DFT results

PBE predicts that C at the N position (site 4 of 4) in GeN4Si2 (#160) (1 of 16 replaced) (remark: doubtful) has a total spin magnetic moment of the cell of 0.375 μB and a maximum spin magnetic moment on a single atom of 0.136 μB.